DFT results

SrAu2ZnAl [I-4m2, no. 119]
functional: DFT-r2SCAN
D(EF) with spin-orbit interaction: 0.48 per eV per atom

Ag3AuF12 [P-1, no. 2]
functional: DFT-r2SCAN
shear modulus of elasticity: 10.7 GPa
tensile modulus: 27.8 GPa
Poisson coefficient: 0.30
D_calc: 5.39 g/cc
K: 19.9 GPa
universal anisotropy index A^U: 5.4

La5Ru2Ir [I4/mcm, no. 140]
functional: DFT-r2SCAN
ΔEf: -0.38 eV per atom

Pd2Ga3 [P-3m1]
functional: DFT-r2SCAN
maximum ρλ over the transport axes: 20.1 ×10⁻¹⁶ Ω m²